DFT results

At the AMSET (on r2SCAN's bands) level, KZnAlAs<sub>2</sub> (space group P3m1, #156) (wavelength: 630, thickness: 600, diameter: 10, bias: 0.5, gap: HSE06, bands: semilocal) shows a μ<sub>e</sub> in the photodiode of 241.1 cm² V⁻¹ s⁻¹ and a photodiode hole mobility μ<sub>h</sub> of 77.8 cm² V⁻¹ s⁻¹. At the AMSET (on HSE06's bands) level, ordered TlSe<sub>0.5</sub>S<sub>0.5</sub> (space group Fmmm, #69) shows a μ<sub>e</sub> in the photodiode of 59.2 cm² V⁻¹ s⁻¹ and a photodiode hole mobility μ<sub>h</sub> of 26.8 cm² V⁻¹ s⁻¹. According to AMSET (on r2SCAN's bands), HfGe<sub>2</sub>N<sub>4</sub> (space group R-3m, #166) (wavelength: 355, thickness: 2000, diameter: 50, bias: 3, gap: HSE06, bands: semilocal) has a μ<sub>e</sub> in the photodiode of 293.6 cm² V⁻¹ s⁻¹ and a photodiode hole mobility μ<sub>h</sub> of 50.5 cm² V⁻¹ s⁻¹. At the AMSET (on r2SCAN's bands) level, BaInGaS<sub>4</sub> (space group I-4, #82) (wavelength: 266, thickness: 1200, diameter: 40, bias: 3, gap: HSE06, bands: semilocal) shows a μ<sub>e</sub> in the photodiode of 46.8 cm² V⁻¹ s⁻¹ and a photodiode hole mobility μ<sub>h</sub> of 7.0 cm² V⁻¹ s⁻¹. At the AMSET (on r2SCAN's bands) level, HfTaN<sub>3</sub> (space group R-3, #148) (wavelength: 355, thickness: 2000, diameter: 80, bias: 5, gap: HSE06, bands: semilocal, permittivity: 11.3) (remark: with an input set by hand) shows a μ<sub>e</sub> in the photodiode of 118.2 cm² V⁻¹ s⁻¹ and a photodiode hole mobility μ<sub>h</sub> of 48.7 cm² V⁻¹ s⁻¹. At the AMSET (on r2SCAN's bands) level, PdSiS<sub>3</sub> (space group C2/m, #12) shows a μ<sub>e</sub> in the photodiode of 298.8 cm² V⁻¹ s⁻¹ and a photodiode hole mobility μ<sub>h</sub> of 27.3 cm² V⁻¹ s⁻¹. At the AMSET (on r2SCAN's bands) level, PbSn<sub>5</sub>O<sub>12</sub> (space group Cmmm, #65) (wavelength: 355, thickness: 2000, diameter: 50, bias: 3, gap: HSE06, bands: semilocal) shows a μ<sub>e</sub> in the photodiode of 295.3 cm² V⁻¹ s⁻¹ and a photodiode hole mobility μ<sub>h</sub> of 12.7 cm² V⁻¹ s⁻¹.